First-principles data

crystal & space group & method & result \\
\hline
RbK2GdF6 & C2/m, no. 12 & r2SCAN meta-GGA & V$_{zz}$ at the Rb nucleus -3.49 ×10²¹ V/m²; asymmetry parameter η of the Rb EFG tensor 0.43; magnitude of the Rb quadrupole coupling constant 11.3 MHz; max. NQR freq. (Rb) 5.80 MHz; V$_{zz}$ at the K nucleus -1.71 ×10²¹ V/m²; asymmetry parameter η of the K EFG tensor 0.89 \\
CoPd4Pt & C2/m & r2SCAN meta-GGA & V$_{zz}$ at the Co nucleus -0.78 ×10²¹ V/m²; asymmetry parameter η of the Co EFG tensor 0.81; magnitude of the Co quadrupole coupling constant 7.91 MHz; max. NQR freq. (Co) 1.58 MHz \\
monoclinic K$_2$Nd$_2$PaSe$_6$ & C2/m & r2SCAN+rVV10 & V$_{zz}$ at the K nucleus -1.04 ×10²¹ V/m²; asymmetry parameter η of the K EFG tensor 0.13; magnitude of the K quadrupole coupling constant 1.51 MHz; max. NQR freq. (K) 0.757 MHz \\
monocelsian (BaAl$_2$Si$_2$O$_8$) & - & r2SCAN meta-GGA & V$_{zz}$ at the Ba nucleus -6.77 ×10²¹ V/m²; asymmetry parameter η of the Ba EFG tensor 0.88; magnitude of the Ba quadrupole coupling constant 38.7 MHz; max. NQR freq. (Ba) 21.7 MHz \\
tetragonal LaBi$_2$Cu$_2$O$_4$Te$_2$ & I4/mmm & r2SCAN+rVV10 & V$_{zz}$ at the O nucleus 7.81 ×10²¹ V/m²; asymmetry parameter η of the O EFG tensor 0.83; magnitude of the O quadrupole coupling constant 4.84 MHz; max. NQR freq. (O) 1.31 MHz; V$_{zz}$ at the Te nucleus -9.61 ×10²¹ V/m²; asymmetry parameter η of the Te EFG tensor 0.00 \\
RbNaCeF6 & P-31c & r2SCAN meta-GGA & V$_{zz}$ at the Rb nucleus -0.81 ×10²¹ V/m²; asymmetry parameter η of the Rb EFG tensor 0.00; magnitude of the Rb quadrupole coupling constant 2.62 MHz; max. NQR freq. (Rb) 1.31 MHz; V$_{zz}$ at the Na nucleus 0.28 ×10²¹ V/m²; asymmetry parameter η of the Na EFG tensor 0.00 \\
orthorhombic Sr$_3$Pd$_2$Au$_2$Ge$_4$ & Immm & r2SCAN meta-GGA & V$_{zz}$ at the Pd nucleus 5.72 ×10²¹ V/m²; asymmetry parameter η of the Pd EFG tensor 0.00; magnitude of the Pd quadrupole coupling constant 91.3 MHz; max. NQR freq. (Pd) 27.4 MHz \\
tetragonal Y$_3$Sn$_2$ & P4/mbm & r2SCAN meta-GGA & V$_{zz}$ at the Sn nucleus 14.9 ×10²¹ V/m²; asymmetry parameter η of the Sn EFG tensor 0.21 \\
tetragonal ScCo$_2$RuB & P4/mmm & r2SCAN meta-GGA & V$_{zz}$ at the Sc nucleus 1.50 ×10²¹ V/m²; asymmetry parameter η of the Sc EFG tensor 0.00; magnitude of the Sc quadrupole coupling constant 8.00 MHz; max. NQR freq. (Sc) 1.72 MHz; V$_{zz}$ at the Co nucleus -5.07 ×10²¹ V/m²; asymmetry parameter η of the Co EFG tensor 0.49 \\
Ba3GaSb3 & Pnma & r2SCAN+rVV10 & V$_{zz}$ at the Ga nucleus -1.96 ×10²¹ V/m²; asymmetry parameter η of the Ga EFG tensor 0.88; magnitude of the Ga quadrupole coupling constant 8.09 MHz; max. NQR freq. (Ga) 4.54 MHz \\
tetragonal MgV$_2$Ga$_4$ & I4/mmm & r2SCAN meta-GGA & V$_{zz}$ at the Mg nucleus 1.14 ×10²¹ V/m²; asymmetry parameter η of the Mg EFG tensor 0.00; magnitude of the Mg quadrupole coupling constant 5.47 MHz; max. NQR freq. (Mg) 1.64 MHz; V$_{zz}$ at the V nucleus -4.59 ×10²¹ V/m²; asymmetry parameter η of the V EFG tensor 0.00 \\
orthorhombic CsAgCl$_2$ & - & r2SCAN+rVV10 & V$_{zz}$ at the Cs nucleus 1.51 ×10²¹ V/m²; asymmetry parameter η of the Cs EFG tensor 0.50; magnitude of the Cs quadrupole coupling constant 0.125 MHz; max. NQR freq. (Cs) 0.026 MHz; V$_{zz}$ at the Ag nucleus -4.39 ×10²¹ V/m²; asymmetry parameter η of the Ag EFG tensor 0.45 \\
tetragonal ZnIn$_2$Po$_4$ & I-4 & r2SCAN+rVV10 & V$_{zz}$ at the Zn nucleus -0.54 ×10²¹ V/m²; asymmetry parameter η of the Zn EFG tensor 0.00; magnitude of the Zn quadrupole coupling constant 1.58 MHz; max. NQR freq. (Zn) 0.475 MHz; V$_{zz}$ at the Po nucleus -49.4 ×10²¹ V/m²; asymmetry parameter η of the Po EFG tensor 0.38 \\
LuSeBr & Pmmn & r2SCAN+rVV10 & V$_{zz}$ at the Lu nucleus 3.39 ×10²¹ V/m²; asymmetry parameter η of the Lu EFG tensor 0.76; magnitude of the Lu quadrupole coupling constant 286 MHz; max. NQR freq. (Lu) 57.5 MHz; V$_{zz}$ at the Se nucleus 2.85 ×10²¹ V/m²; asymmetry parameter η of the Se EFG tensor 0.17 \\
SrCa2Ni2 & C2/c & r2SCAN meta-GGA & V$_{zz}$ at the Sr nucleus -6.44 ×10²¹ V/m²; asymmetry parameter η of the Sr EFG tensor 0.76; magnitude of the Sr quadrupole coupling constant 47.5 MHz; max. NQR freq. (Sr) 7.53 MHz; V$_{zz}$ at the Ca nucleus 2.47 ×10²¹ V/m²; asymmetry parameter η of the Ca EFG tensor 0.85 \\
trigonal TlCaCeBr$_6$ & P-31c & r2SCAN+U & V$_{zz}$ at the Br nucleus -8.02 ×10²¹ V/m²; asymmetry parameter η of the Br EFG tensor 0.38; magnitude of the Br quadrupole coupling constant 59.9 MHz; max. NQR freq. (Br) 30.7 MHz \\